- MeOH adsorbed on α-cristobalite SiO2(101) with 4.9 Cl per nm², undissociated, 0.61 molecules/nm²: RPBE-D3//r2SCAN+rVV10 (remark: not checked against measurements) E_slab+ads − E_slab − E_ads,free -0.27 eV
- BAs [F-43m, #216], interstitial Cu at the coherent twin boundary on (111), rotation-type twin, total supercell charge +1: r2SCAN (VASP) copper Bader net charge at the most energetically favourable site within the fault 0.4 e, minimum Cu–B separation for the most stable site within the fault 2.124 angstrom, Q_Bader(Cu), far from the fault 0.4 e, distance from Cu to its nearest B neighbor in the bulk-like region far from the fault 2.134 angstrom
- amorphous oxide of In and Zn in the atomic ratio 1:1, In atom (bonded to 6 O; 3.58 Å from the defect) at an O vacancy holding one H (charge +1; as H on metal; the missing O was bonded to 2 In and 2 Zn; nearest metals Zn at 1.9 Å, In at 2.1 Å, Zn at 2.6 Å, In at 3.0 Å and In at 3.6 Å): LAK on r2SCAN geometries (remark: such values missed their lab check, which had only other elements; a learned potential made the glass) C_Q(¹¹⁵In) -229 MHz
- α-Al2O3 [R-3c], Co on Al's site, charge -2, spin 1, about C3 symmetry, nucleus: Co with 6 O at 2.04 to 2.18 Å, part of the defect and with the most spin: PBEsol on HSE06 geometries (remark: transition-metal guests' couplings missed their lab check; the orbital term is left out, and may be large) ⁵⁹Co isotropic hyperfine parameter a -161 MHz, axial part (A_∥ − A_iso)/2 of the ⁵⁹Co hyperfine coupling -4.07 MHz
- wurtzite AlN, S substituting for N next to Ca substituting for Al, charge +1, spin 1/2, about Cs symmetry, nucleus: S with 3 Al at 2.18 to 2.19 Å and 1 Ca at 2.47 Å, part of the defect, 3.52 Å from the atom with the most spin: r2SCAN on HSE06 geometries ³³S nuclear quadrupole coupling constant 7.51 MHz, net spin within the atom's Voronoi cell 0.002 electrons
- thermal ALD of NiAl on Al-terminated NiAl(100) from Ni(CH2CHCH2)Cp, then AlH3(N(CH3)3), doses: 10 Pa for 2 s then 100 Pa for 10 s, with 5 s purges: a mean-field microkinetic model on r2SCAN+rVV10//rev-vdW-DF2 (worse than guessing on published processes) (remark: this model missed its lab check; growth from the precursor alone may be false; the precursor already loosens a ligand as it lands; the model has no sink for the precursor's carbon, so any that stays limits growth; saturation is unsure, as dense layers rebuild the surface; the cycles deposit an excess of the co-reactant's metal, off the film's composition, with solid C favoured; the co-reactant alone keeps depositing its own metal) net number of Al atoms deposited per unit area per cycle at 200 °C 1400 atoms/nm², net number of Ni atoms deposited per unit area per cycle at 200 °C 0.29 atoms/nm²
- amorphous In-Ga-Zn oxide (In:Ga:Zn = 1:3:6), O atom (of a hydroxyl; neighbours Zn at 1.96 Å (which has 5 O), Ga at 2.07 Å (4 O), Zn at 2.09 Å (4 O); H at 0.995 Å; 1.0 Å from the defect) at interstitial H (charge -1; as a hydroxyl; nearest metals Zn at 2.4 Å, In at 2.6 Å, Ga at 2.6 Å, Ga at 2.6 Å and Zn at 2.7 Å): r2SCAN ΔSCF (remark: a learned potential made the glass; metals trap two of the electrons, and in HSE06 such forms are almost never as stable as charge +1; without the cell's charged background, about 0.2 eV higher per unit of positive charge) core-electron binding energy shift ΔCEBE of O 1s from the O mean in the defect-free film 0.86 eV
- zinc-blende AlAs [F-43m], C on As's site, charge -1, Td symmetry, local vibrational mode: the 2nd highest of 4, mostly of atoms other than the defect's C, 3-fold degenerate, in a phonon gap: PBEsol at r2SCAN's lattice (remark: its lab check passed, but had no case like this) vibrational wavenumber in the harmonic approximation using a cell with 64 sites and a single k point 305 cm⁻¹
- m-HfO2, H interstitial defect next to S substituting for O, charge 0, spin 1/2, on the O site with 3 Hf at a mean 2.08 Å, about C1 symmetry, nucleus: Hf with 1 H at 1.98 Å, 6 O at 2.05 to 2.39 Å and 1 S at 2.39 Å, 1.98 Å from the atom with the most spin: HSE06 (remark: this charge is never the stable one; the isotropic part lacks core polarization) ¹⁷⁷Hf A-tensor eigenvalue of smallest magnitude -2.07 MHz, hafnium-177 hyperfine interaction tensor eigenvalue with the middle absolute value -22.5 MHz, ¹⁷⁷Hf HFC principal value A_ii (greatest in magnitude) -29.5 MHz
- c-Si, N interstitial defect next to substitutional S, charge 0, spin 1/2, about Cs symmetry, nucleus: Si with 1 N at 1.77 Å and 3 Si at 2.24 to 2.34 Å, 4.38 Å from the atom with the most spin: r2SCAN on HSE06 geometries (remark: the cell is far too small for this state) net spin within the atom's Voronoi cell 0.014 electrons
- Ge(001)-(2×1) with all other surface sites capped by H, reaction GeH3CH3(g) → GeH2CH3* + H* (dissociative adsorption) at the two atoms of one dimer (bare Ge and bare Ge), 2.56 nm² simulation cell: transition-state theory on rev-vdW-DF2//r2SCAN+rVV10 (remark: r2SCAN+rVV10 missed its lab check on barriers) log10 r (r in s⁻¹ per free site), from the gas phase at 1 Torr and 300 °C -0.5, log10 r (r in s⁻¹ per free site), from the gas phase at 1 Torr and 400 °C -0.2, log10 r (r in s⁻¹ per free site), from the gas phase at 1 Torr and 500 °C 0.1, log10 of the surface reaction rate constant in s⁻¹, starting from the adsorbed state, at 300 °C 6.6, log10 of the surface reaction rate constant in s⁻¹, starting from the adsorbed state, at 400 °C 7.5, log10 of the surface reaction rate constant in s⁻¹, starting from the adsorbed state, at 500 °C 8.1
- amorphous In2O3, In atom (bonded to 5 O; to 6 O without the defect; 3.84 Å from the defect) at interstitial H (charge +1; as a hydroxyl; nearest metals In at 2.4 Å, In at 2.4 Å, In at 2.5 Å, In at 2.7 Å and In at 3.5 Å): LAK on r2SCAN geometries (remark: such values missed their lab check, which had only other elements; a learned potential made the glass; the structure isn't a minimum in HSE06) C_Q(¹¹⁵In) 160 MHz
- amorphous indium gallium zinc oxide with an atomic ratio of In:Ga:Zn = 3:1:1, O atom (bonded to 2 In and 2 Ga; 3.68 Å from the defect) at interstitial H (charge +1; as a hydroxyl; nearest metals Ga at 2.4 Å, In at 2.6 Å, In at 2.7 Å, Zn at 2.8 Å and In at 3.0 Å): r2SCAN (remark: such values missed their lab check; a learned potential made the glass) ¹⁷O quadrupole coupling C_Q (eQV_zz/h) 2.82 MHz, η (EFG) 0.29
- Mo_Al defect near the interface between amorphous Al2O3 and the amorphous InGa3Zn2O8 beneath it, 5-coordinated site (all O) in amorphous InGa3Zn2O8, 0.0 Å away from interface 1: HSE06 (remark: one site in one model) net spin moment of the cell at charge +2 1 μB, length of the shortest bond formed by the Mo atom, with O, charge state +2 1.800 angstrom, IAO charge of the Mo atom, charge state +2 1.81 e, largest atomic Hirshfeld spin population, on Mo, charge state +2 0.79 μB
- wurtzite AlN co-doped with Mg (16.7% of cation sites) and Zr (16.7% of cation sites), (0001) film, +2% biaxial strain, Al32Mg8Zr8N48 SQS cell, homogeneous polarization switching via the h-BN-like structure: PBEsol (remark: not checked against measurements) ferroelectric switching barrier 108.4 meV per formula unit, energy difference between the reversed and initial states at fixed dopant positions -6.3 meV per formula unit, ½ΔP on switching, c-axis component 99.0 μC/cm²
- regular Si-Si bond near the SiO2/relaxed Si0.25Ge0.75(001) interface, 0.7 Å into the Si0.25Ge0.75 from interface 2, total charge 0, reaction: Si-Si + NH3 → Si-NH2 + H-Si: r2SCAN + harmonic transition-state theory (remark: one path at one site in one model; an end point may not be fully relaxed; only H's modes are counted; no tunnelling; not checked against measurements) ratio of reverse rate constants for H and D, k_r(H)/k_r(D), at 125 °C 1.8, ratio of reverse rate constants for H and D, k_r(H)/k_r(D), at 400 °C 1.6